{"compound": "[Sr(H₃SiO₄)(H₂O)₆]+ (solvent: water)", "system": "distorted dodecahedral, singlet, ligand bound by 1 O and 1 OH, protonated at O ×2 and coordinated O; ligand, in any protonation state: silicate", "method": "B3LYP-D4/C-PCM with no outer waters", "bond length from Sr to the ligand's O [Å]": 2.581, "bond length from Sr to the ligand's OH [Å]": 2.674, "shortest bond length from Sr to water [Å]": 2.599, "longest bond length from Sr to water [Å]": 2.735}